Within r2SCAN, Mg3WN4 [Pmn21] is found to have a static permittivity of 8.8.
Within r2SCAN and r2SCAN+rVV10, PbCN2 [Pnma, orthorhombic] is found to have a static permittivity of 35.9.
Within r2SCAN+U and HSE06, CaMnB2O5 [P21/c, monoclinic] is found to have a static permittivity of 9.2.
Within r2SCAN, AlSbO4 [I41md, tetragonal] is found to have a static permittivity of 10.4. When AlSbO4 (P42/mnm) is measured, the static permittivity is 6.3 (ceramic, at 4 GHz).
Within r2SCAN+U and HSE06, In3CrF6 [R-3, rhombohedral] is found to have a static permittivity of 29.9.
Ba2YFeO6 [Fm-3m, cubic] was studied in r2SCAN+U and HSE06, where its static permittivity equals 25.3.
SrAgSF [P4/nmm] was studied in r2SCAN, where its static permittivity equals 21.3.
Within r2SCAN and r2SCAN+rVV10, MgGa2Te2Se2 [C2, monoclinic] is found to have a static permittivity of 9.7.
Within r2SCAN, diopside-type CaMgGe2O6 is found to have a static permittivity of 8.9.
Within r2SCAN, LaGaO3 [Imma, orthorhombic] is found to have a static permittivity of 27.9. When LaGaO3 (perovskite, Pnma) is measured, the static permittivity is 25 (298 K).
Within r2SCAN, SrCuSbOSe2 [P21/m, monoclinic] is found to have a static permittivity of 43.5.
Within r2SCAN and r2SCAN+rVV10, BiAlS3 [P21/c, monoclinic] is found to have a static permittivity of 21.1.
Within r2SCAN, K2Ca4USi4O16 [P-1, triclinic] is found to have a static permittivity of 8.8.
Ho3GaS6 [Cmc21, orthorhombic] was studied in r2SCAN, where its static permittivity equals 12.8.
Within r2SCAN and HSE06, Li8NbO6 [P-1, triclinic] is found to have a static permittivity of 13.1.
Within r2SCAN+U and HSE06, LuWO4 [P2/c, monoclinic] is found to have a static permittivity of 17.9.